CCSD(T) with measured sublimation enthalpies gives the reaction Ir(hfac)(CO)2(g) + CH3OH(g) + 7/2 O2(g) → Ir(s) + 3 CF2O(g) + 3 CO2(g) + 2 CO(g) + 3/2 H2(g) + H2O(g) (hfac: hexafluoroacetylacetonate) an enthalpy of reaction at 298 K of -14.01 eV.
rev-vdW-DF2//r²SCAN+rVV10 gives the reaction O-Ru(C5H5)* + H2O → O-Ru(OH)* + CpH (co-reactant's ligand exchange; following O-H* + RuCp2 → O-Ru(C5H5)* + CpH; the grafted Ru is bonded to one O and one OH of the surface) on hydroxylated α-cristobalite SiO$_2$(101) with 4.9 single silanols per nm² (1.63 nm² cell) (remark: not checked against measurements; the product has a lower form) a net reaction energy including product desorption, from separated reactants to separated products of 2.58 eV, a reaction energy to the adsorbed product state, referenced to the separated reactants, before desorption of -0.06 eV and a product desorption energy of 2.65 eV.
r2SCAN meta-GGA predicts that a Zn atom (bonded to 4 O; to 5 O without the defect; 2.56 Å from the defect) at an O vacancy holding one H (charge +1; as H on metal; the missing O was bonded to 4 Zn; nearest metals Zn at 1.9 Å, Zn at 1.9 Å, Zn at 2.1 Å, Zn at 2.6 Å and Zn at 3.2 Å) in amorphous In-Zn oxide (In:Zn = 1:5) (remark: not checked against measurements; a learned potential made the glass; without the cell's charged background, about 0.2 eV higher per unit of positive charge; with the core hole its sign may differ) has an initial-state ΔBE(Zn 1s) vs. the Zn mean in the defect-free film of 0.49 eV and an initial-state zinc 1s core-electron binding energy minus that of the same atom without the defect of 0.59 eV.
BEEF-vdW + harmonic transition-state theory on rescaled rev-vdW-DF2 geometries and vibrations predicts that hydrogen in-diffusion at Ti(0001) (1.9 H atoms/nm², from its most stable site on the surface to that up to 2.15 Å deep, no tunneling) (remark: the same calculation in rev-vdW-DF2 missed its lab check; magnetic, but relaxed without spin) has a log₁₀ rate constant (s⁻¹) at 200 °C of 1.9, a log₁₀ rate constant (s⁻¹) at 300 °C of 3.9 and a log₁₀ rate constant (s⁻¹) at 400 °C of 5.3.
ωB97M-V/C-PCM//B3LYP-D4 predicts that the aqueous cleavage of the Si-N bond of Si(NH2)(OH)2-N(SiH3)2 (a cluster model of silicon nitride) by water (helped by NH3) (3 further explicit waters, etchant at 1 mol/L, associative path) (remark: this method missed its lab check; ωB97M-V's Si-N barriers are far below those from measured etch rates) has a maximum Gibbs energy rise from the reactants or any minimum to a later transition state at 25 °C of 73.9 kJ/mol and a log10 k (Eyring, per bond, k in s⁻¹, 25 °C, 1 M etchant) of -0.2.
r2SCAN meta-GGA predicts that a rhodium interstitial defect (Rh$_\text{i}$) in titanium monocarbide [Fm$\bar{3}$m] (remark: not checked against measurements; it pushes an atom of C off its site) has an E$_{sol}$(Rh) vs. bulk Rh of 6.89 eV.
DFT-LDA gives perovskite BaTiO3 with 4 Na for Ba and 4 Nb for Ti in 8 formula units (one quasi-random cell, stress-free) (remark: not checked against measurements) a formation energy relative to 0.5 perovskite BaTiO$_3$ + 0.5 perovskite NaNbO$_3$ of 118.0 meV per formula unit.
PBEsol ΔSCF on r²SCAN+rVV10 geometries predicts that an O atom (in C6H5CoO; bonded to C) of the adsorbed product of the step CoCp(CO)2 → Co(C5H5)(CO)* + CO* on bare Pd(111) (coverage 0.95 per nm²) (remark: its lab check passed, but had no case like this; may be in another magnetic state; the product may have lower forms) has an O 1s BE (vs. E$_F$, one-point calibration to experiment) of 531.18 eV.
r²SCAN ΔSCF on r²SCAN+rVV10 geometries gives a surface Ga atom (bonded to 4 O, and to N of the adsorbate; 0.8 Å below the adsorbate-free surface's top heavy atom) beside intact adsorbed Hf(NEtMe)4 on InGaZnO$_4$ (amorphous, 6.9 surface OH per nm²) (coverage 0.43 per nm²) (remark: its lab check passed, but had no case like this; one small patch, and a learned potential made the glass; the surface is metastable, as it has a lower form; at best metastable, as a reacted form is lower) a Ga 2p3/2 relative binding energy (substrate line set to zero) of 0.05 eV, an initial-state contribution to the substrate-referenced gallium 2p3/2 binding-energy shift of -0.19 eV and a Ga 2p3/2 final-state shift vs. the substrate line of 0.24 eV.
r²SCAN+rVV10 gives bare SrO-terminated tetragonal SrTiO$_3$(001) after adsorption of 9.9 HF per nm² (1.21 nm² cell) (remark: a rebuilt layer, which a real surface needn't reach) a VBM of the upper half of the slab vs. vacuum of -6.24 eV and a LUMO energy of the top half of the slab with respect to the vacuum level of -3.79 eV.
rev-vdW-DF2 gives an ordered monolayer of the alcohol C10H5F17O (R-OH → RO* + H*, R = 1H,1H,2H,2H-perfluorodecyl, H* on a surface anion) on pristine (10$\bar{1}$0) face of GaN (2.43 molecules per nm², 2 per cell) (remark: this kind of calculation missed its lab check; such changes were mostly too negative) a surface-dipole contribution to the work function change on coating (vacuum-level step, no band bending) of -0.10 eV.
DD-r²SCAN predicts that a fluorine interstitial defect paired with a substitutional aluminum impurity at the silicon site (F$_\text{i}$–Al$_\text{Si}$) in 4H-silicon carbide [P6$_3$mc] (on the hexagonal site of Si, net spin 0 μB at charge 0 and 1 μB at charge -1, in a metastable form at charge 0) (remark: a lower electronic state was found; one charge is never the lowest (negative U); one vibration describes it poorly; such barriers missed their lab check, and real ones can be far lower) has a classical hole-capture energy barrier from the crossing of the configuration-coordinate curves, initial charge -1 of 0.01 eV.
PBEsol ΔSCF on r²SCAN+rVV10 geometries predicts that an F atom (bonded to S, and to Hf of the surface) of intact adsorbed SF4 on HfO$_2$ (amorphous, 6.7 surface OH per nm²) (coverage 0.84 per nm²) (remark: not checked against measurements; one small patch, and a learned potential made the glass) has a F 1s XPS peak shift on the binding-energy scale (zero at F bonded to S in gas-phase SF$_4$, with its heavy neighbor 1.66 Å away) of -2.81 eV.
r2SCAN meta-GGA gives heavily doped SiGe (F-43m) with 3.12% substitution of Ge by Mg ([Mg] = 7.3×10²⁰ cm⁻³) (ordered alloy, periodic array of neutral dopants, at the undoped r2SCAN lattice, no spin-orbit coupling) (remark: not checked against measurements; its carriers are neither clearly free nor bound) a magnetic moment per dopant atom of 1.16 μB, a magnetisation projected onto the Mg atom of 0.03 μB and a moment carried by the atoms neighbouring magnesium of 0.22 μB.
r²SCAN-D4/SMD//B3LYP-D4 gives HF$_2$⁻-mediated Hf–O bond scission in the HfO$_2$ model cluster Hf(OH)$_3$-OHf(OH)$_3$ in water (no further explicit waters, etchant at 1 mol/L, a path on which the metal first binds the new group) (remark: this method missed its lab check; a lower path may exist; the metal has fewer neighbors than in many solids, so may react far more easily than its film; the metal may hold too few waters; with so few waters the barrier may be far off; ωB97M-V's barriers on metals are below measured ones; forms with a further bridge, which can be much lower, were left out) a log10 k (Eyring, per bond, k in s⁻¹, 25 °C, 1 M etchant) of 3.0.
HSE06 hybrid DFT predicts that a substitutional yttrium impurity at the germanium site (Y$_\text{Ge}$) in alpha-quartz germanium oxide (charge +1, spin 1, about C1 symmetry, nucleus: Y with 7 O at 2.01 to 2.87 Å, part of the defect, 3.27 Å from the atom with the most spin) (remark: a lower, rearranged state exists; the ground state is unsure; the isotropic part lacks core polarization) has a smallest-magnitude principal component of A(⁸⁹Y) of 2.69 MHz, an intermediate-magnitude principal component of A(⁸⁹Y) of 2.78 MHz and a ⁸⁹Y HFC principal value (largest in magnitude) of 2.91 MHz.
r²SCAN ΔSCF on r²SCAN+rVV10 geometries gives an N atom (in C2H6N; bonded to 2 C, and to 2 Cu of the surface) of the adsorbed product of the step Ti(NMe2)4 → Ti(NMe2)3* + NMe2* on clean Cu(100) surface (coverage 0.99 per nm²) (remark: its lab check passed, but had no case like this; the product may have lower forms) a N 1s BE (vs. E$_F$, one-point calibration to experiment) of 397.82 eV.
r²SCAN+rVV10//rev-vdW-DF2 predicts that MoOCl4 adsorbed on Si-terminated Mo3Si(110) precovered with 7.4 Cl per nm² (1.35 nm² cell) (remark: the same calculation in rev-vdW-DF2 missed its lab check on clean surfaces; the layer rearranges into a higher form than its reference, and a lower one may exist) has a ΔE$_{ads}$ (negative for stable adsorption) of -1.39 eV.
ωB97M-V/C-PCM//B3LYP-D4 predicts that HF$_2$⁻-mediated Si–O bond scission in the SiO$_2$ model cluster SiF$_3$-OSiH$_3$ in water (no further explicit waters, etchant at 1 mol/L, associative path) (remark: this method missed its lab check; with so few waters the separated reactants lie too high, so the etchant seems too reactive) has a G$_{rel}$ of the 1st intermediate (adduct, T = 25 °C, referenced to separated reactants) of -31.2 kJ/mol, a free energy of the second transition state (Si–F bond formation and hydrogen transfer) with respect to the isolated reactants at 25 °C of 31.2 kJ/mol, a Gibbs energy ΔG of the 2nd intermediate (addition complex) relative to the infinitely separated reactants at 25 °C of -42.4 kJ/mol, a TS3 free energy vs. free reactants (Si-O bond rupture, 25 °C) of -31.0 kJ/mol and a ΔG of the product complex vs. separated reactants (25 °C) of -48.2 kJ/mol.
DFT-LDA gives a (110) superlattice of perovskite SrTiO3 and SrHfO3 (2 and 2 cation planes in turn, stress-free, space group Pc, pseudocubic axes a ≤ b, single domain at 0 K and fixed strain) (remark: the same calculation in r2SCAN+rVV10 missed its lab check; the cell is polar, so this may be a frozen ferroelectric's response; omits the quantum motion that keeps real SrTiO3 non-polar) a ⟨ε$_s$⟩ of 48.6, a static dielectric constant along the stacking direction of 61.1, an ε$_s$ along a of 56.9, an ε$_b$(0) of 56.9 and a static ε$_r$ along c of 32.2.
r²SCAN+rVV10 predicts that (0001)-oriented wurtzite ZnO between shorted (110)-oriented molybdenum electrodes (8 cation planes thick, bcc Mo strained to fit the film, single domain, planes counted from the interface that the polarization points away from) (remark: not checked against measurements; an interface reacted) has a DOS at the Fermi level in cation layer 7 of 0.013 per eV per cation and a DOS at the Fermi level in cation layer 8 of 0.067 per eV per cation.
r2SCAN meta-GGA predicts that an In atom (neighbours O at 2.14, 2.18, 2.19 and 2.21 Å; H at 1.88 Å; nearest metal In at 3.10 Å; 1.88 Å from the defect) at an O vacancy with one H 3.5 Å away (charge 0; as H on metal; the missing O was bonded to 3 In; the metals nearest to the vacant site are In at 2.0 Å, In at 2.3 Å, In at 2.5 Å, In at 2.8 Å and Zn at 3.4 Å) in amorphous indium gallium zinc oxide with an atomic ratio of In:Ga:Zn = 5:1:6 (remark: a learned potential made the glass; it may ionize in a larger cell; this form is never the stable one in HSE06) has a N$_s$↑ − N$_s$↓ in the atom's PAW sphere of 0.005 electrons, an α minus β p-electron population in the atom's PAW sphere of 0.005 electrons and a net spin of d character in the atom's projector augmented-wave sphere of 0.003 electrons.
LC-ωPBE-D3(BJ)/SMD//B3LYP-D4 gives the aqueous cleavage of the Si-O bond of Si-OH at a corner of the cube Si8O12, whose other corners bear H (a cluster model of SiO2) by HF (3 further explicit waters, etchant at 1 mol/L, associative path) (remark: this method missed its lab check; the change with temperature is unreliable) a log10 k (Eyring, per bond, k in s⁻¹, 80 °C, 1 M etchant) of 2.0.
LAK ΔSCF on r²SCAN geometries predicts that an O atom (of a hydroxyl; neighbours Zn at 2.01 Å (which has 5 O), In at 2.16 Å (6 O); H at 0.971 Å; 0.97 Å from the defect) at interstitial H (charge -1; as a hydroxyl; nearest metals Zn at 2.2 Å, In at 2.5 Å, Zn at 2.5 Å, Zn at 2.6 Å and Zn at 2.7 Å) in amorphous InZnO_x (In/Zn = 1/2) (remark: a learned potential made the glass; it may ionize in a larger cell; metals trap two of the electrons, and in HSE06 such forms are almost never as stable as charge +1; includes a lasting rearrangement of the glass; without the cell's charged background, about 0.2 eV higher per unit of positive charge) has an O 1s core-level shift (CLS) from the mean O binding energy in the pristine film of 0.92 eV.
ωB97M-V//ωB97X-D3(BJ) predicts that the gas-phase proton-transfer reaction ZnH(C$_2$H$_5$) + H$_2$ → ZnH$_2$ + C$_2$H$_6$ (remark: this method missed its lab check on activation energies) has a Δ‡H at 298 K (singlet PES, referenced to separated reactants) of 164.3 kJ/mol.
HSE06 hybrid DFT gives Ga vacancy near the pseudomorphic Al$_{0.25}$Ga$_{0.75}$N/GaN(0001) interface (1.0 Å into the Al0.25Ga0.75N from interface 2, the N face, (000-1), of GaN against Al0.25Ga0.75N, at a site bonded to 4 N) (remark: one site in one model; the defect moves or rebonds away from this site; not converged with the cell's size; this method missed its lab check) a thermodynamic charge transition level ε(+3/0) referenced to the Al$_{0.25}$Ga$_{0.75}$N valence band maximum of 0.98 eV and a conduction band minimum of Al$_{0.25}$Ga$_{0.75}$N minus the (+3/0) charge transition level of 2.73 eV.
r²SCAN on r²SCAN+rVV10 geometries gives a surface N atom (bonded to 2 H and Al, and to Ti of the adsorbate; 0.1 Å above the adsorbate-free surface's top heavy atom; one of 2 alike) beside intact adsorbed TiCl4 on AlN(10-10), with one NH2 on each top Al and one H on each top N (coverage 1.08 per nm²) a ground-state Bader charge of N of -1.53 e and a Bader charge on N in the core-hole state, including the charge of the hole of -1.41 e.
r²SCAN+rVV10 gives the reaction H2O(g) → OH* + H* (dissociative adsorption) at the two atoms of one dimer (bare Ge and bare Ge) on otherwise Cl-covered Ge(001)-2×1 (2.56 nm² cell) (remark: not checked against measurements) an E$_{ads}$ before reaction (negative = bound) of -1.17 eV and an energy of reaction, from isolated reactants to product of -1.43 eV.
transition-state theory on r²SCAN+rVV10 gives the reaction Al-N + H2 → Al-H + H-N of one molecule with one Al-N bond in glassy Al$_3$O$_3$N (at one 2.04 Å bond picked for a low transition state, with the attacked Al bonded to 1 O and 3 N, and the leaving N to 4 Al at angles of 107°, 110° and 112° to the bond) (remark: not checked against measurements; a learned potential made the glass; other bonds change too; may be several orders of magnitude too high; the search is unsure in glasses with a metal; no tunnelling or back reaction) a base-10 logarithm of the unimolecular rate constant in s⁻¹ for reaction of the pre-reactive complex at 25 °C of 2.8 and a log10(r/s⁻¹) for the per-bond rate r at 25 °C and an equilibrium gas pressure of 1 bar of -16.3.
RPBE ΔSCF on r²SCAN+rVV10 geometries gives a C atom (bonded to H, 2 C and Co; one of 5 alike) of intact adsorbed CoCp(CO)2 on clean W(110) surface (coverage 0.88 per nm²) (remark: its lab check passed, but had no case like this; at best metastable, as a reacted form is lower) a C 1s BE (vs. E$_F$, one-point calibration to experiment) of 284.53 eV.
LAK with a full core hole on r²SCAN geometries predicts that an O atom (neighbours Ga at 1.83 Å (which has 4 O), Zn at 1.92 Å (4 O), Zn at 1.93 Å (4 O)) in amorphous In-Ga-Zn oxide (In:Ga:Zn = 1:3:6) (defect-free, quenched sample 8, 1 eV broadening, energy scale calibrated to ZnO's measured peak) (remark: not checked against measurements; a learned potential made the glass) has an oxygen K-edge photoabsorption cross section at peak 1 of 3 of 1.12 Mb, a σ$_{abs}$ at O K-edge peak 2 of 3 of 0.89 Mb and an absolute height of the 3rd of 3 oxygen K-edge absorption peaks of 0.40 Mb.
ωB97M-V//r²SCAN+rVV10 predicts that NH$_2$ adsorbed at the a-Si$_3$N$_4$ surface with 4.3 nm⁻² F and 4.3 nm⁻² NH (coverage 0.86 per nm², intact) (remark: not checked against measurements; one small patch, and a learned potential made the glass; the surface is metastable, as it has a lower form; a bond of the surface opens) has a binding energy to the surface (negative if bound) of -1.52 eV.